First-principles data

Within r2SCAN, ZnSiO₃ ilmenite is found to have a percent a-axis strain at 1% volumetric strain of 0.26 and an axial strain ε_c (%) at a volume strain of 1% of 0.48.
Within r2SCAN+rVV10, chalcopyrite InAgSe₂ is found to have a percent a-axis strain at 1% volumetric strain of 0.31 and an axial strain ε_c (%) at a volume strain of 1% of 0.38.
Ca4CoO6 (space group R-3c) was studied in r2SCAN+U, where its percent a-axis strain at 1% volumetric strain equals 0.36 and its axial strain ε_c (%) at a volume strain of 1% equals 0.28.
PbBrF (space group P4/nmm) was studied in r2SCAN, where its percent a-axis strain at 1% volumetric strain equals 0.01 and its axial strain ε_c (%) at a volume strain of 1% equals 0.97.